BaPbCa$_{2}$SbBiS (space group No. 107)
functional: B1WC
remark: doubtful: it includes the strain energy of another functional's geometry
mixing enthalpy with respect to I4mm Ba$_{2}$Ca$_{2}$SbBiS and I4mm Pb$_{2}$Ca$_{2}$SbBiS: -13.09 meV per atom